Calculated properties

formula, space group, system, functional, remark, result, experiment
InAl2BN4, #111, -, DFT (r2SCAN), -, cell length a 4.380 angstrom; c-axis length 4.273 angstrom, -
K2GeF6, Fm-3m, "(110) surface, 5.8 Å film", r2SCAN+D3(BJ), -, electron affinity χ 1.6 eV, -
Sr4Ni2Pt6Si3Ge5, #42, -, hybrid DFT (HSE06), "doubtful: the cells may differ in a second way, such as a distortion that only some of them made, so their differences needn't come from the stated change", electronic density of states near the Fermi level (within about 0.4 eV) 0.378 states/eV per atom, -
Pb2TiSnO6, #123, -, WC, -, calculated energy band gap 2.3 eV, -
Y2Pt5Cu5, #47, "neutral Cu on the Y site (CuY) (18-fold site), 24-atom cell, from the pure elements", DFT-PBEsol, -, formation enthalpy 4.6 eV, -
PbClBr, #62, "(110) surface, 7.8 Å film", PET-OMAD-S (machine-learned potential), -, E_surf 0.2 J m-2, -
CmCl3, #176, "(10-10) surface, 6.4 Å film", DFT-PBEsol, -, mean nearest-neighbour (NN) spacing 2.794 angstrom; height difference between the highest and lowest nuclei in the film 5.251 angstrom; minimum atomic pair distance r_min 2.763 angstrom, -
TaNbCN, P3m1, "B substituting for C, 1 in 9", DFT-PBEsol, -, substitution energy 1.4 eV, -
WSeTe, #12, "sheet, 4 layers", rev-vdW-DF2, -, vacuum work function 4.8 eV, -
HfPdGe, P63mc, "neutral Pd-on-Ge antisite, 36-atom cell", hybrid DFT (HSE06), -, electronic density of states near the Fermi level (within about 0.4 eV) 0.239 states/eV per atom, -
Zr3TiAu4In8, #139, -, DFT (r2SCAN), -, formation energy from the elements -0.4 eV per atom, -
NiAg2Ir4, #8, -, MACE-MPA-0 (machine-learned potential), -, bulk modulus K 229 GPa, -
TlFeS2, #12, -, PBEsol+DMFT, not the ground state, calculated energy band gap 0.0 eV, -
Zr5Si3, Fmmm, "W substituting for Zr (14-fold site), 1 in 20", DFT (LDA), -, electronic density of states near the Fermi level (within about 0.4 eV) 0.909 states/eV per atom, -
Sr4Pb4Si3Ge, #6, -, MACE-MPA-0 (machine-learned potential), -, average volume per atom 29 Å^3/atom, -
Mg2Ni3Si Laves phase, -, "neutral vacant Mg site (VMg), 24-atom cell", DFT (r2SCAN), -, electronic density of states near the Fermi level (within about 0.4 eV) 0.487 states/eV per atom, -
ordered Sc2S0.5Te2.5, #2, "As dopant on a Te site (AsTe) (site 1 of 3), 1 in 15", hybrid DFT (HSE06), doubtful: it includes the strain energy of another functional's geometry, substitution energy 0.9 eV, -
Cd3HgS2Te2, #156, "(11-20) surface, 8.7 Å film", hybrid DFT (HSE06), -, ionization potential (IP) 5.9 eV, -
In3AlP2As2, #5, "neutral Al on the As site (AlAs), 32-atom cell", hybrid DFT (HSE06), doubtful, calculated width of the largest electronic gap close to EF 0.585 eV; total spin moment ms of the cell 0.000 Bohr magnetons, -
HoPdBi, F-43m, -, WC, "doubtful: the run may have ended in a false, metastable or unconverged electronic or spin state", electronic density of states near the Fermi level (within about 0.2 eV) 0.043 states/eV per atom; spin polarisation near the Fermi level 27.40 %; maximum spin magnetic moment on a single atom 4.038 Bohr magnetons, -
Ba2Hf3O8, #12, -, TM, doubtful: it includes the strain energy of another functional's geometry, formation energy from the elements -3.4 eV per atom, -
SnGe3Se3Te, #160, -, SevenNet-l3i5 (machine-learned potential), -, average volume per atom 26 Å^3/atom, -
Hf2CN, #160, "neutral vacant Hf site (VHf) (next to 1 C and 3 N), 28-atom cell, from the pure elements", DFT (LDA), doubtful: it includes the strain energy of another functional's geometry, formation enthalpy 4.4 eV, -
AuNiSb, #216, "(110) surface, 8.5 Å film", DFT-PBEsol, -, calculated energy band gap 0.0 eV, -
Ga5N2As2Sb, #160, "Ge dopant on an As site (GeAs) (site 1 of 2), 1 in 8", DFT-PBEsol, -, substitution energy 0.8 eV, -
potassium dichloroiodate (KICl2), #15, "(001) surface, 4.3 Å film", r2SCAN+D3(BJ)-ATM+SOC, -, electron affinity χ 3.8 eV, -
Ga2AlN2As, #44, "(100) surface, 3.4 Å film", DFT-PBEsol, -, electron affinity χ 3.8 eV, -
MnPt2Al4, #166, "(10-11) surface, 10.8 Å film", MACE-MPA-0 (machine-learned potential), -, E_surf 1.6 J m-2, -
stannite Cu2HgGeS4, #121, "Te dopant on a Cu site (TeCu), 1 in 10", hybrid DFT (HSE06), -, calculated width of the largest electronic gap close to EF 0.603 eV; calculated HOMO-LUMO gap 0.000 eV, "undoped Cu2HgGeS4 (high-temperature orthorhombic, Pmn21): band gap 1.6 eV"
Y3Si2, P4/mbm, -, r2SCAN+rVV10, -, electronic density of states near the Fermi level (within about 0.4 eV) 0.758 states/eV per atom, -
BaPb2S3, #164, -, DFT-PBEsol, -, elastic stiffness constant C13 44.07 GPa; elastic stiffness constant C33 80.05 GPa; elastic stiffness constant C44 43.75 GPa; Poisson's ratio (Voigt–Reuss–Hill average) 0.280, -
high-pressure uranium trioxide, -, "(100) surface, 5.2 Å film", r2SCAN+rVV10, -, ionization potential (IP) 8.0 eV, -